Calculated properties

According to v2-sregTM, orthorhombic ordered BaSi0.5Ge0.5 [No. 38] (remark: doubtful) has an average vF of 2.710 10⁵ m/s.

According to HISS, SrHfAu2 [P4/mmm] (on the lattice of SrHfPd2) (remark: doubtful) has an average vF of 5.644 10⁵ m/s.

According to DFT (PBEsol), TaCu2Al [Fm-3m] has an average vF of 3.571 10⁵ m/s, a Hill shear modulus of 47.16 GPa, a VRH Young's modulus of 129.8 GPa, an elastic tensor component C11 of 205.7 GPa, an elastic tensor component C12 of 159.7 GPa and an elastic tensor component C44 of 75.95 GPa.

According to BEEF-vdW, rhombohedral AsSn2Te [No. 166] (remark: doubtful) has an average vF of 6.270 10⁵ m/s.

At the hybrid DFT (HSE06) level, cubic AuHfMg2 [No. 216] (remark: doubtful) shows an average vF of 5.691 10⁵ m/s.

According to optB88-vdW, orthorhombic ordered HfSi0.5Ge0.5 [No. 38] (on the lattice of Ti2SiGe) (remark: doubtful) has an average vF of 5.036 10⁵ m/s.

At the HISS level, YZrInGa [P4mm] (on the lattice of ScZrInGa) (remark: doubtful) shows an average vF of 4.568 10⁵ m/s.

According to DFT (r2SCAN), LaAlSi [P-6m2] (on the lattice of LaAlGe) (remark: doubtful) has an average vF of 4.295 10⁵ m/s.

According to DFT (PBEsol), hexagonal Al2CuIr [No. 187] (on the lattice of NiCuAl2) (remark: doubtful) has an average vF of 5.290 10⁵ m/s.

At the DFT (PBEsol) level, cubic GeIn [No. 227] (remark: doubtful) shows an average vF of 10.44 10⁵ m/s.

According to WC, cubic InSnZn2 [No. 225] (remark: doubtful) has an average vF of 10.05 10⁵ m/s.

According to optB86b-vdW, NiCuAl2 [R3m] (remark: doubtful) has an average vF of 6.062 10⁵ m/s.

At the DFT (r2SCAN) level, tetragonal ordered In0.5Ga0.5Te [No. 123] (at 6 GPa) (remark: doubtful) shows an average vF of 8.309 10⁵ m/s.

At the hybrid DFT (HSE06) level, Ag3Al [Pmm2] (remark: doubtful) shows an average vF of 11.46 10⁵ m/s.

According to r2SCAN+SOC, orthorhombic AgAuIn2 [No. 38] (remark: doubtful) has an average vF of 11.46 10⁵ m/s.

At the r2SCAN+SOC level, tetragonal LaPd2Sr [No. 123] (remark: doubtful) shows an average vF of 5.135 10⁵ m/s.